First-principles data

Formula; Symmetry; Method; Offset of the lowest direct gap above the band gap calculated with DD-RSH-CAM [eV]
alpha-MgCl2; R-3m; DD-RSH-CAM; 0.07